DFT results

When substitutional F on the S site (F_S) in copper(I) tetrathiomolybdate (space group P-42m) is calculated with HSE06 hybrid DFT, the ε(+1/0) − Ev is 0.80 eV and the Ec − ε(+1/0) is 1.03 eV.

When paired Ag-on-Ba and Ba-on-Ag antisites in BaAg₂SnS₄ (space group I222) (charge: 0) is calculated with r2SCAN meta-GGA (remark: ends as another defect, in which an exchanged atom lies far from the site that it was given), the antisite pair formation energy (nearby sites) is 1.19 eV.

We ran r2SCAN with HSE06 band edges on a F-site vacancy (V_F) in SrZnF₄ (space group I4₁/a) (at the defect's most favorable μ limit) (remark: further charges may be stable) and found that its formation energy in the +1 charge state with the Fermi level at the valence band maximum is -4.03 eV, its formation energy in the 0 charge state with the Fermi level at the valence band maximum is 1.93 eV and its formation energy in the -1 charge state with the Fermi level at the valence band maximum is 7.86 eV.

When a N-site vacancy (V_N) in Sr₂CaBN₃ (space group P4/mmm) (at (0, 0, 0) on Wyckoff site 1a, growth optimized to form this defect) is calculated with r2SCAN with HSE06 band edges (remark: further charges may be stable), the formation energy in the +3 charge state with the Fermi level at the valence band maximum is -2.34 eV, the formation energy in the +2 charge state with the Fermi level at the valence band maximum is -1.98 eV, the formation energy in the +1 charge state with the Fermi level at the valence band maximum is -0.66 eV and the formation energy in the 0 charge state with the Fermi level at the valence band maximum is 1.03 eV.

When La on Hf's site next to La on Hf's site in monoclinic HfO2 (space group P21/c) is calculated with r2SCAN meta-GGA, the metastable ε(−1/−2) − Ev is 0.34 eV.

We ran r2SCAN with HSE06 band edges on an As interstitial (Asᵢ) in Al₅As₃S₃ (space group Pmm2) and found that its ZPL energy for hole capture by the 0 charge state is 1.36 eV, its Franck–Condon relaxation energy on hole trapping by the 0 charge state is 1.21 eV, its average phonon energy for hole capture in charge state 0 is 17 meV, its lower limit of the Huang-Rhys parameter for hole capture at q = 0 is 70.0 and its classical activation energy for non-radiative capture of a hole by the defect with charge 0 is 0.00 eV.

We ran r2SCAN+rVV10 on Y₃AlC₃(101) surface (space group Pmma) (terminated by Y over Al) and found that its work function is 3.45 eV.

When Mg on Al's site in Al4B6O15 (space group R3) (site 3a at 0 0 0) is calculated with r2SCAN with HSE06 band edges (remark: further charges may be stable), the ε(0/−1) − Ev is 1.89 eV and the Ec − ε(0/−1) is 5.87 eV.

When Sn in dilute solid solution in beta-brass (CuZn) (space group Pm-3m) is calculated with r2SCAN meta-GGA (remark: it replaces Zn), the ΔH_soln (at solute saturation) is 0.72 eV and the solute-induced volume change is 9.5 Å³ per solute atom.

When substitutional Si on the Al site (Si_Al) in orthorhombic aluminum molybdate is calculated with r2SCAN with HSE06 band edges (remark: further charges may be stable), the ε(+1/0) − Ev is 3.66 eV and the Ec − ε(+1/0) is 1.62 eV.

We ran r2SCAN with HSE06 band edges on substitutional La on the Ca site (La_Ca) in Ca₂Mg(PO₄)₂·2H₂O (space group P-1) (at the defect's most favorable μ limit) (remark: further charges may be stable) and found that its formation energy in the +1 charge state with the Fermi level at the valence band maximum is -2.45 eV.

We ran r2SCAN+U+rVV10 on titanium oxybromide(001) surface (space group Pmmn) (terminated by Br over Ti, from the bulk band edges) and found that its ionization energy is 5.90 eV.